Computed values

With DFT-r2SCAN, we obtain for monoclinic W2Ta4CN5 (Pm) an electronic density of states near the Fermi level (within about 0.4 eV) of 0.312 states/eV per atom.
In the lab, Fe0.5Ni0.5 (alloy, Fm-3m) shows an ordered moment of 2.54 μB (single crystal, for Fe, 300 K, disordered, neutron scattering). With DFT (LDA), we obtain for rhombohedral FeNi (R-3m) an electronic density of states near the Fermi level (within about 0.2 eV) of 0.947 states/eV per atom, a mean Fermi velocity ⟨v_F⟩ of 3.420 10⁵ m/s, a spin polarization near the Fermi level of -39.69 % and a maximum spin magnetic moment on a single atom of 2.402 μB.
With DFT-PBE, we obtain for GaAl5AsP5 (Pmm2) a mass density of 2.824 g/cm³, a ⟨d_NN⟩ of 2.390 Å, a lattice constant a of 3.922 Å, a lattice constant b of 11.77 Å, a lattice parameter c of 5.534 Å and an average distance from As to its 4 nearest neighbors of 2.457 Å.
Calculations on monoclinic AlSc5N6 (C2/m) with PET-MAD-S 1.6+D3(BJ) (machine-learned potential) yield a lowest zone-center optical phonon frequency (negative if imaginary) of 192.5 cm-1.